First-principles data

DFT (LDA) gives Ca3NSb (Pm-3m) (on the lattice of Ca3NBi) a direction-averaged hole mass m_h (harmonic mean) of 0.146 mₑ.